crystal & symmetry & case & functional & remark & result \\
\hline
Ru & Fm-3m, #225 & Ru-site Mo at the (111) ISF & RPBE on rescaled r2SCAN geometries (VASP) & not checked against measurements & segregation energy at the site closest to the fault plane (negative = bound) -0.016 eV; minimum segregation energy among sites near the fault, negative if attractive -0.012 eV \\
Ge & Fd-3m, #227 & As_Ge at the (111) extrinsic stacking fault, net charge 0, dopant plus its carrier, as at high doping levels & PBEsol on rescaled r2SCAN geometries (VASP) & not checked against measurements & segregation energy at the site closest to the fault plane (negative = bound) 0.008 eV; minimum segregation energy among sites near the fault, negative if attractive -0.033 eV \\
Al₃Sc intermetallic & Pm-3m, #221 & Al-site Sc at the (111) superlattice intrinsic stacking fault, one half-crystal displaced by 1/3[-1-12] relative to the other & r²SCAN & not checked against measurements & segregation energy at the site closest to the fault plane (negative = bound) -0.120 eV; minimum segregation energy among sites near the fault, negative if attractive -0.171 eV; change in fault energy per 1% of sites, estimated for a dilute random solid solution -15.9 mJ/m² \\
SiC & F-43m & Al on C's site at the extrinsic stacking fault on (111), charge -1 & HSE06 on r2SCAN geometries & not checked against measurements & dopant segregation energy at the site closest to the fault plane, taken from the side of the polar fault with the lower dopant energy, negative values meaning segregation is favored 0.175 eV; dopant segregation energy at the most favorable site near the fault, taken from the side of the polar fault with the lower dopant energy, negative values meaning segregation is favored -0.002 eV \\
one Mn dopant at a first-layer Ta lattice site of the Ta(110) slab & - & - & BEEF-vdW on rescaled rev-vdW-DF2 geometries & the same calculation in rev-vdW-DF2 missed its lab check on pure metals; a lower magnetic state may have been missed; reference state: a lower magnetic state may have been missed & segregation energy ΔE_seg referenced to a like site 4.6 Å beneath the surface (negative values favour this site) 0.05 eV \\
Pt & Fm-3m, #225 & C in an interstitial site at the coherent twin boundary with (111) twin plane & PBEsol on r2SCAN geometries & not checked against measurements & ΔE_seg, most favourable site in the fault, negative values favouring segregation -0.170 eV \\
gallium arsenide (GaAs) & F-43m, #216 & tellurium on an arsenic site at a coherent twin boundary (CTB) on (111), twinned by rotation, not reflection, net charge +1 & PBEsol on rescaled r2SCAN geometries (VASP) & not checked against measurements; uncertain by about 0.005 eV from the potential step across the fault & dopant segregation energy at the site closest to the fault plane, taken from the side of the polar fault with the lower dopant energy, negative values meaning segregation is favored -0.033 eV \\
ZnO & P63mc & Fe on Zn's site at the inversion domain boundary of the type IDB* on (10-10), charge +1 & r²SCAN & not checked against measurements & segregation energy at the site closest to the fault plane (negative = bound) 0.034 eV; minimum segregation energy among sites near the fault, negative if attractive -0.081 eV \\
Ag & Fm-3m, #225 & substitutional W on the Ag site at the maximum of the generalized stacking fault energy (GSFE) curve for 1/6[11-2] slip on the (111) plane & PBEsol on r2SCAN geometries & not checked against measurements; this method finds another magnetic state & segregation energy at the site closest to the fault plane (negative = bound) 0.120 eV; minimum segregation energy among sites near the fault, negative if attractive 0.007 eV \\
indium arsenide (InAs) & F-43m, #216 & tin on an indium site at an antiphase domain boundary lying on (110), after a lateral shift from the ideal structure, charge state +1 & r²SCAN & not checked against measurements; the reference site may not be converged & segregation energy at the site closest to the fault plane (negative = bound) -0.288 eV \\
AlSb & F-43m & Cd on Al's site at the intrinsic stacking fault on (111), charge -1 & r2SCAN (VASP) & not checked against measurements; uncertain by about 0.005 eV from the potential step across the fault & dopant segregation energy at the site closest to the fault plane, taken from the side of the polar fault with the lower dopant energy, negative values meaning segregation is favored -0.016 eV \\
Cu & Fm-3m, #225 & C in an interstitial site at the coherent twin boundary with (111) twin plane & r²SCAN & not checked against measurements & ΔE_seg, most favourable site in the fault, negative values favouring segregation -0.107 eV \\